Mn$_{2}$NiO$_{6}$ (P-31m) / r²SCAN+U / total magnetic moment per atom: 0.67 μB/atom
perovskite gadolinium chromite / r²SCAN / ρ: 7.67 g/cc / energy relative to competing phases: -76 meV per atom / E$_{coh}$ per atom: 6.36 eV atom⁻¹ [measured: density = 7.662 g/cm³ (perovskite, from unit-cell volume)]
yttrium indium oxide (P6$_{3}$/mmc) / GGA-PBE / ρ: 5.76 g/cc / energy relative to competing phases: 28 meV per atom / E$_{coh}$ per atom: 5.71 eV atom⁻¹
RbNa5Se3 (P-3m1) / r²SCAN / total magnetic moment per atom: 0.00 μB/atom